Computed values

Within HSE06 on r²SCAN geometries, an In atom (neighbours O at 2.11, 2.14, 2.19, 2.24, 2.27 and 2.40 Å; nearest metal Ga at 2.93 Å; 4.45 Å from the defect) at an O vacancy holding one H (charge 0; as H on metal; the missing O was bonded to 1 In and 2 Ga; nearest metals In at 2.1 Å, Ga at 2.1 Å, Ga at 2.2 Å, Ga at 3.1 Å and In at 3.4 Å) in amorphous oxide of In and Ga in the atomic ratio 1:1 (remark: a learned potential made the glass; this form is never the stable one in HSE06) is found to have a Ns↑ − Ns↓ in the atom's PAW sphere of 0.002 electrons, a p-orbital spin population in the atom's PAW sphere of 0.001 electrons and an atomic d spin population ρd within the PAW radius of 0.000 electrons.
A Ga atom (neighbours O at 1.82, 1.87 and 1.89 Å; H at 1.58 Å; nearest metal Zn at 2.86 Å; 1.58 Å from the defect) at an O vacancy with one H 2.0 Å away (charge 0; as H on metal; the missing O was bonded to 2 Ga and 1 Zn; the metals nearest to the vacant site are Ga at 1.6 Å, Zn at 2.1 Å, Ga at 2.3 Å, Ga at 3.1 Å and Zn at 3.1 Å) in amorphous In-Ga-Zn oxide (In:Ga:Zn = 1:2:1) was studied in r2SCAN meta-GGA (remark: a learned potential made the glass; this form is never the stable one in HSE06), where its Ns↑ − Ns↓ in the atom's PAW sphere equals 0.003 electrons, its p-orbital spin population in the atom's PAW sphere equals 0.009 electrons and its atomic d spin population ρd within the PAW radius equals 0.001 electrons.